Simulation summary

We ran r²SCAN+U and HSE06 on MnCrAsO6 (P42nm) and found that its ε_inf is 5.79, its ionic contribution to the dielectric constant is 8.71, its refractive index is 2.41, its double refraction is 0.200, its reflectance in the transparent region below the gap is 0.170 and its electronic polarizability is 12.4 Å³ per formula unit.